crystal, space group, case, functional, remark, result
corundum-type Ga₂O₃, -, "Ti substituting for Ga, direction-averaged, q = +1, n_def = 1e20 cm⁻³, carrier-phonon scattering not included", PBEsol (partly with r2SCAN force constants) + T-matrix and Boltzmann transport, the same calculation in r2SCAN missed its lab check on dopants that give free carriers; the defect's scattering is probably a little low, lattice thermal conductivity at 300 K (with only the defect's force-constant change) 14.8 W/(m K)
BN, F-43m, "In on B's site, neutral", PBEsol (partly with r2SCAN force constants) + T-matrix and Boltzmann transport, "the same calculation in r2SCAN missed its lab check; from a small supercell, whose images affect the defect strongly", lattice thermal conductivity at 300 K (1e17 defects/cm³) 861 W/(m K); lattice thermal conductivity at 300 K (1e18 defects/cm³) 822 W/(m K); lattice thermal conductivity at 300 K (1e19 defects/cm³) 668 W/(m K); lattice thermal conductivity at 300 K (1e20 defects/cm³) 310 W/(m K); lattice thermal conductivity at 300 K (1e21 defects/cm³) 77.6 W/(m K)
cubic C, "Fd3̄m, no. 227", "substitutional Mo, q = +1, S = 1/2, n_def = 1 × 10²⁰ cm⁻³, no scattering by free electrons or holes", HSE06 (partly with r2SCAN force constants) + T-matrix and Boltzmann transport, "the same calculation in r2SCAN missed its lab check on dopants that give free carriers; leaves out scattering by the defect's spin or reorientation; rough, as its electronic state depends on the k-points", lattice thermal conductivity at 300 K (free paths limited by boundaries to 20 nm) 60.2 W/(m K); lattice thermal conductivity at 300 K (free paths limited by boundaries to 100 nm) 149 W/(m K); lattice thermal conductivity at 300 K (free paths limited by boundaries to 1000 nm) 248 W/(m K)
monoclinic HfO₂, "P2₁/c, no. 14", "vanadium substituting for Hf, q = +1, w/o free-carrier scattering, directional avg.", r2SCAN + T-matrix and Boltzmann transport, this method missed its lab check on dopants that give free carriers; the defect's scattering is probably a little low; the host's anharmonic force constants fit less well than usual, lattice thermal conductivity at 300 K (1e17 defects/cm³) 13.0 W/(m K); lattice thermal conductivity at 300 K (1e18 defects/cm³) 13.0 W/(m K); lattice thermal conductivity at 300 K (1e19 defects/cm³) 12.7 W/(m K); lattice thermal conductivity at 300 K (1e20 defects/cm³) 10.8 W/(m K); lattice thermal conductivity at 300 K (1e21 defects/cm³) 5.90 W/(m K)
AlN, -, "Li interstitial, direction-averaged, q = +1, n_def = 1e20 cm⁻³, carrier-phonon scattering not included", r2SCAN + T-matrix and Boltzmann transport, this method missed its lab check on dopants that give free carriers; the defect's scattering is probably a little low, "lattice thermal conductivity at 300 K (with only the defect's force-constant change, as if it had no mass) 255 W/(m K)"
GaAs, -, "C substituting for Ga, neutral charge state with 1 unpaired electron", HSE06 (partly with r2SCAN force constants) + T-matrix and Boltzmann transport, "the same calculation in r2SCAN missed its lab check; leaves out scattering by the defect's spin or reorientation; the change in the bonds probably reaches beyond the atoms calculated; from a small supercell, whose images affect the defect strongly", lattice thermal conductivity at 300 K (1e17 defects/cm³) 46.2 W/(m K); lattice thermal conductivity at 300 K (1e18 defects/cm³) 45.8 W/(m K); lattice thermal conductivity at 300 K (1e19 defects/cm³) 42.8 W/(m K); lattice thermal conductivity at 300 K (1e20 defects/cm³) 28.6 W/(m K); lattice thermal conductivity at 300 K (1e21 defects/cm³) 11.4 W/(m K)
c-BAs, -, "F substituting for As, +1 charge state, 1 unpaired spin, F displaced from the lattice site on relaxation, without phonon-carrier scattering", r2SCAN + T-matrix and Boltzmann transport, this method missed its lab check on dopants that give free carriers; leaves out scattering by the defect's spin or reorientation, lattice thermal conductivity at 300 K (1e17 defects/cm³) 1400 W/(m K); lattice thermal conductivity at 300 K (1e18 defects/cm³) 1040 W/(m K); lattice thermal conductivity at 300 K (1e19 defects/cm³) 357 W/(m K); lattice thermal conductivity at 300 K (1e20 defects/cm³) 91.9 W/(m K)
3C-SiC, "F4̄3m, no. 216", "Sb substituting for C, charge state +1, free-carrier scattering neglected", HSE06 (partly with r2SCAN force constants) + T-matrix and Boltzmann transport, "the same calculation in r2SCAN missed its lab check on dopants that give free carriers; the defect's scattering is probably a little low; may not be converged in the phonon mesh; rough, as it's largely extrapolated to long waves", lattice thermal conductivity at 300 K (1e21 defects/cm³) 57.5 W/(m K)